Calculated properties

aminated monoclinic HfO2(001), with 3.8 bridging NH2 and 3.8 bridging OH per nm², recoil ejection of NH2 from the surface, kick along the outward normal to the group NH2 as a whole, which has 2 N-Hf bonds to the surface and whose N lies 0.82 Å below the highest atom, 1.06 nm² cell at 0 K by r2SCAN molecular dynamics (remark: not checked against measurements) → estimated kinetic energy of outward center-of-mass motion of escaped NH2 for a recoil of 5.858 eV 0.07 eV, estimated kinetic energy of outward center-of-mass motion of escaped NH2 for a recoil of 6.304 eV 0.54 eV, estimated kinetic energy of outward center-of-mass motion of escaped NH2 for a recoil of 7.311 eV 1.45 eV